Computed values

Experimentally, In2O3 (Ia-3) has a = 10.117 Å (bixbyite) and a density of 7.18 g/cm³ (bcc). At the DFT-r2SCAN level, bixbyite diindium trioxide (space group Ia-3, No. 206) shows a lattice constant a of 10.18 Å, a density of 6.995 g/cm³ and a mean distance to the nearest neighbour of 2.144 Å.
At the MACE-MPA-0+D3(BJ) (machine-learned potential) level, In3GaSe4 (space group P3m1, No. 156) shows a shear modulus (Hill average) of 15.60 GPa, a Young's modulus (Hill average) of 40.04 GPa, an elastic constant C11 of 71.06 GPa, an elastic constant C12 of 26.84 GPa, an elastic constant C13 of 11.06 GPa and an elastic constant C33 of 47.36 GPa.
At the PBE0 level, barium ditelluride (space group I4/mcm, No. 140) (+1% biaxial strain in the (001) plane) shows a theoretical band gap of 1.66 eV.
According to DFT-HSE06, Al2AsSb (space group P-4m2, No. 115) (-1% uniaxial strain along [110]) has a theoretical smallest direct gap of 1.407 eV.
According to MACE-MPA-0 (machine-learned potential), YTiSO6 (space group P312) has a lowest optical phonon at the zone centre (negative if imaginary) of 124.5 cm⁻¹.
According to MACE-MPA-0 (machine-learned potential), Mg5ZnO6 (space group C2/m, No. 12) has a formation energy of -2.60 eV/atom.
According to GFN1-xTB (tight binding), InGaAlP3 (space group Cm) (Cm order with 57% unlike pairs) has a volume of 23.1 Å³/atom.
At the PBE+U level, NaAgFeO2 (space group Cmc2_1, No. 36) shows a volume of 13.7 Å³/atom.
According to DFT-PBEsol, Cd4HgSe2Te3 (space group Imm2, No. 44) (+0.5% biaxial strain in the (100) plane) has a volume of 32.0 Å³/atom.
According to WC, HfZrTiN3 (space group P3m1, No. 156) (-0.8% biaxial strain in the (0001) plane) has a density of states within about 0.4 eV of the Fermi level of 0.349 states/eV per atom.
As measured, unstrained KTaO3 (Pm-3m) has a band gap of 3.4 eV. According to DFT-PBEsol, perovskite potassium metatantalate (+2.4% biaxial strain in the (111) plane, other dimensions held) has a theoretical band gap of 1.92 eV.
According to DFT-PBE, PbSnSSe (space group P4/mmm, No. 123) has a lattice constant a of 4.264 Å, a lattice constant c of 6.056 Å, a density of 6.589 g/cm³ and a mean distance to the nearest neighbour of 3.015 Å.